We ran PBE on hexagonal NbMoN2 in P-6m2 (pressurized to 20 GPa) and found that its D(E) averaged from about 0.2 eV below to about 0.2 eV above E_F is 0.349 states/eV per atom.